We ran r2SCAN on r2SCAN+rVV10 geometries on an La_Hf–V_O pair at the 180° domain wall lying in the (100) plane of the polar o-phase (Pca2₁) of HfO₂ (for a complex in the +1 charge state at (0.5, 0, 0.5) and (0.25, -0.25, 0.25) of the nonpolar parent cell, one per 51 Å² of wall, 3-fold oxygen site, tetragonal distortion unreversed, polar layers in registry) (remark: not checked against measurements; the defect changes its form as the wall passes; uncorrected for its images' field, which can attract the wall) and found that its abs(ΔE) between the two domains is 0.875 eV.

When a vacancy of O at the head-to-tail 90° domain wall on (011) in polar orthorhombic (Pca21) HfO2 (a twin that exchanges b and c, by the operation (a,c,b), charge +2, defect at (0.25, 0.75, 0.75) of the non-polar parent's cell, 3-fold O site, one defect per 74 Å² of wall) is calculated with PBEsol on r2SCAN+rVV10 geometries (remark: not checked against measurements; the periodic cell distorts the wall's potential step; uncorrected for its images' field, which can attract the wall), the abs(ΔE) between the two domains is 0.000 eV.

When a vacancy of oxygen at the 180-degree domain wall on (100) in polar orthorhombic (Pca21) ZrO₂ (tetragonal mode preserved across the wall, polar layers in registry, charge state 0, defect at (0.25, 0.75, 0.25) in the nonpolar parent cell, 3-fold coordinated O site, one defect per 51 Å² of wall) is calculated with HSE06 on r2SCAN+rVV10 geometries (remark: not checked against measurements), the abs(ΔE) between the two domains is 0.003 eV.

When Hf(Zr) substitutional point defect at the 180° domain wall with (100) wall plane in FE orthorhombic Pca2_1 Hf₀.₅Zr₀.₅O₂ (tetragonal distortion pattern retained, polar layers in registry, alternating (001) cation planes, q = 0, defect at fractional coordinates (0.5, 0, 0.5) of the nonpolar parent, 51 Å² of wall per defect) is calculated with HSE06 on r2SCAN+rVV10 geometries (remark: not checked against measurements), the abs(ΔE) between the two domains is 0.002 eV.

When an Al_Hf–V_O pair at the 180° domain wall lying in the (100) plane of the polar o-phase (Pca2₁) of HfO₂ (for a complex in the +1 charge state at (0, 0, 0) and (0.25, -0.25, -0.25) of the nonpolar parent cell, one per 51 Å² of wall, 3-fold oxygen site, tetragonal distortion unreversed, polar layers in registry) is calculated with r2SCAN+rVV10 (remark: not checked against measurements; uncorrected for its images' field, which can attract the wall), the abs(ΔE) between the two domains is 0.416 eV.

When an La_Hf–V_O pair at the 180° domain wall lying in the (100) plane of the polar o-phase (Pca2₁) of Hf₀.₅Zr₀.₅O₂ (cation layers stacked alternately along c, same tetragonal pattern and aligned polar layers across the wall, defect (q = +1) on nonpolar parent sites (0, 0, 0) and (0.25, -0.25, -0.25), O site of coordination number 3, one defect for every 51 Å² of wall) is calculated with PBEsol on r2SCAN+rVV10 geometries (remark: not checked against measurements; uncorrected for its images' field, which can attract the wall), the abs(ΔE) between the two domains is 0.707 eV.